DFT results

We ran RPBE//rev-vdW-DF2 on the reaction Hf(N(CH3)2)(Cp)* → Hf(Cp)* + N(CH3)2* on Hf/N-terminated HfN(100) and found that its E_TS − E_IS, with the adsorbed reactant as initial state is 1.56 eV.